compound & symmetry & functional & bulk modulus B$_{0}$ [GPa] \\
\hline
PdCrTaO$_{6}$ & #102 & r2SCAN+U & 234 \\
Y$_{3}$ScO$_{6}$ & #148 & DFT-r2SCAN & 156 \\
VO$_{2}$F & #62 & r2SCAN+rVV10 & 38 \\
Ag$_{2}$InGeSe$_{4}$ & #31 & r2SCAN+rVV10 & 48 \\
MgNiGa$_{5}$ & #123 & DFT-r2SCAN & 80 \\
Sr$_{2}$Ni$_{3}$CuP$_{4}$ & #115 & DFT-r2SCAN & 107 \\
Ca1 Mn1 O12 P4 & No. 15 & r2SCAN+U & 50 \\
Ba$_{2}$ZnGa$_{3}$Al$_{4}$ & #115 & DFT-r2SCAN & 55 \\